thermal ALD Ir on Ir(111) (metal precursor Ir(MeCp)(COD), reactant gas H2), doses: 10 Pa for 2 s then 100 Pa for 10 s, with 5 s purges, cod: 1,5-cyclooctadiene by a mean-field microkinetic model on r2SCAN+rVV10//rev-vdW-DF2 (worse than guessing on published processes) (remark: this model missed its lab check; the model has no sink for the precursor's carbon, so any that stays limits growth; no growth of Ir; that may be false, as this functional puts deposition too far uphill) => net Ir growth per cycle (100 °C) 0.00 atoms/nm², net Ir growth per cycle (200 °C) 0.00 atoms/nm², net Ir growth per cycle (300 °C) 0.00 atoms/nm²